* amorphous phase of InGaZnO<sub>4</sub> (270 K/ps quench), Zn atom (bonded to 5 O and 1 H; to 6 O without the defect; 1.85 Å from the defect) at an O vacancy holding one H (charge +1; as H on metal; the missing O was bonded to 2 In and 2 Zn; nearest metals Zn at 2.0 Å, Zn at 2.0 Å, In at 2.1 Å, Zn at 3.2 Å and Ga at 3.3 Å): LAK on r2SCAN geometries (remark: such values missed their lab check; a learned potential made the glass; includes a lasting rearrangement of the glass; the sign means little, as η is near 1) ⁶⁷Zn quadrupolar coupling constant C_Q -4.3 MHz
* zinc-blende SiGe, B–P complex (B<sub>Ge</sub>–P<sub>Ge</sub>), ordered alloy, ground-state structure in each charge state: r2SCAN meta-GGA (remark: not checked against measurements) Ω<sub>rel</sub> at q = 0 -27.2 Å^3, (dE_f/dε_∥)_min over orientations, (001) biaxial strain, tension positive, q = 0 185 meV/%, biaxial strain coefficient of the defect formation energy ((001) plane, tensile positive), highest value over all orientations, charge state 0 188 meV/%, strain derivative of the defect formation energy for uniaxial stress along [110] (tensile strain positive), charge state 0, minimum over defect orientations 88 meV/%, dE_f/dε for uniaxial stress ∥ [110] (ε > 0 in tension, q = 0, max. over orientations) 91 meV/%
* the aqueous cleavage of the Si-N bond of Si(NH2)3-NH2 (a cluster model of silicon nitride) by H2O2 (keeping its O-O bond), 3 further explicit waters, etchant at 1 mol/L, associative path: ωB97M-V/SMD//B3LYP-D4 (remark: this method missed its lab check; ωB97M-V's Si-N barriers are far below those from measured etch rates) activation free energy at 25 °C (largest rise from the reactants or any earlier minimum) 51.0 kJ/mol, base-10 logarithm of the per-bond Eyring rate in s⁻¹ at 25 °C and an etchant concentration of 1 mol L⁻¹ 3.9, log10 of the bimolecular Eyring rate constant per bond (L mol⁻¹ s⁻¹, 25 °C, dilute limit) 3.9
* splitting of chemisorbed AlHI<sub>2</sub> into adsorbed AlHI and an iodine adatom on Al-terminated θ-CuAl<sub>2</sub>(001): harmonic transition-state theory on rev-vdW-DF2 (remark: this method missed its lab check on barriers) log10 of the forward rate constant in s⁻¹ at 200 °C 10.8, log10 of the forward rate constant in s⁻¹ at 300 °C 11.1, log10 of the forward rate constant in s⁻¹ at 400 °C 11.3, base-10 logarithm of the per-site reverse rate constant in s⁻¹ at 300 °C and unit coverages 11.0, common logarithm of the reaction probability per molecule striking the surface from the gas at 300 °C 0.0
* bare (0001)-oriented α-Al<sub>2</sub>O<sub>3</sub> substrate, ordered monolayer of the carboxylic acid C12H24O3 (R-COOH → RCOO* + H*, R = 11-hydroxyundecyl, H* on a surface anion), grafting density 3.41 molecules/nm², 2 per simulation cell: r2SCAN+rVV10 on rev-vdW-DF2 geometries (remark: this kind of calculation missed its lab check; such changes were mostly too negative) ΔΦ (vacuum level shift, no band bending) -1.31 eV
* EtOH adsorbed on bare CoSi2(111), ending in a Si-Co-Si trilayer, molecularly adsorbed at 0.91 per nm²: rev-vdW-DF2 (remark: not checked against measurements) E<sub>slab</sub>+ads − E<sub>slab</sub> − E<sub>ads</sub>,free -0.68 eV
* Heusler AgAuZn<sub>2</sub>, geometry optimized at the r²SCAN level: LAK + Boltzmann transport with a constant mean free path (remark: not checked against measurements) orbital contribution to the transverse MR ratio (3-axis avg., B·λ = 100 T·nm) 0.50 %, orbital contribution to the transverse MR ratio (3-axis avg., B·λ = 1000 T·nm) 19 %, longitudinal orbital MR ratio [ρ(B) − ρ(0)]/ρ(0) at Bℓ = 100 T nm, three-axis mean 0.22 %, longitudinal orbital MR ratio [ρ(B) − ρ(0)]/ρ(0) at Bℓ = 1000 T nm, three-axis mean 9.2 %
* NO* dissociation to N* and O* on the Al/Sc-terminated Al<sub>3</sub>Sc(111) surface: optB88-vdW//rev-vdW-DF2 (remark: the same calculation in rev-vdW-DF2 missed its lab check) intrinsic activation energy of the surface step, from the adsorbed reactant 0.15 eV
* anatase titania (I4<sub>1</sub>/amd), As at an interstitial site (As<sub>i</sub>): r2SCAN meta-GGA (remark: this charge state isn't settled) closest arsenic–oxygen distance, charge state +1 1.83 Å
* ferroelectric orthorhombic hafnium dioxide, H–O complex (H<sub>i</sub>–O<sub>i</sub>), charge 0, spin 1/2, about C1 symmetry, nucleus: Hf with 7 O at 2.09 to 2.21 Å, 3.6 Å from the atom with the most spin: HSE06 hybrid DFT (remark: this charge is never the stable one; the electron may be partly the host's own; the isotropic part lacks core polarization) smallest-magnitude principal value of the ¹⁷⁷Hf hyperfine tensor -9.60 MHz, hafnium-177 hyperfine interaction tensor eigenvalue with the middle absolute value -11.6 MHz, ¹⁷⁷Hf A-tensor eigenvalue of largest magnitude -12.2 MHz
* a-SiCN:H (39 at.% H, Si<sub>36</sub>N<sub>22</sub>C<sub>28</sub>H<sub>54</sub>), reaction Si-CH3 + H2 → Si-H + CH4 of one molecule with one Si-CH3 bond, at one 1.85 Å bond picked for a low product, with the attacked Si bonded to 2 N and 2 C, and the leaving C to 3 H and 1 Si at angles of 108°, 110° and 114° to the bond, at the transition state: r2SCAN+rVV10 (remark: the glass is a bond-switching model; other bonds change too) magnitude of the imaginary frequency with all other glass atoms fixed 1190 1/cm, leaving-group distance d(Si–C_lg) at the attacked Si 2.18 Å, distance between the attacked Si and the attacking H of the molecule 1.69 Å, d(H_attacking–H_transferred) 1.08 Å, leaving C–transferred H separation 1.37 Å
* F added to a threefold-coordinated Si atom (bonded to three C) near the interface of SiO<sub>2</sub> with the polar surfaces of 4H-SiC (model 2), 0.8 Å from the SiO<sub>2</sub>/4H-SiC(0001) Si-face interface (interface 1), on the 4H-SiC side: HSE06 hybrid DFT (remark: one site in one model; the site was built around H, so may be tight; a lower structure may be missing; not checked against measurements) binding energy (positive if bound) relative to interstitial F 7.2 Å into the 4H-SiC (Fermi level at the VBM of 4H-SiC) 4.31 eV, binding energy (positive if bound) relative to interstitial F 7.2 Å into the 4H-SiC (Fermi level at mid-gap of 4H-SiC) 6.16 eV, binding energy (positive if bound) relative to interstitial F 7.2 Å into the 4H-SiC (Fermi level at the CBM of 4H-SiC) 4.59 eV